DFT results

With DFT-PBEsol, we obtain for Sn2HfGeN4 (Cm) (+3% uniaxial strain along [010]) a volume of 15 A^3/atom.

With DFT-r2SCAN, we obtain for GaAlPSb (Pmm2) a cell length a of 4.102 angstrom, a length of lattice vector b of 4.104 angstrom, a unit-cell edge length c of 5.820 angstrom, a ρ of 4.227 g cm⁻³, an avg. NN distance rNN of 2.468 angstrom and a d_min(Al–first shell) of 2.418 angstrom.

Calculations on Hg3Zn4S7 (No. 119) with PBEsol+D3 yield a volume of 21 A^3/atom.

With DFT-r2SCAN, we obtain for GeSi5C6 (No. 156) (using the SnSi5C6 cell parameters) an avg. NN distance rNN of 1.932 angstrom and a Ge-site bond length averaged over the 4 nearest neighbours of 1.980 angstrom.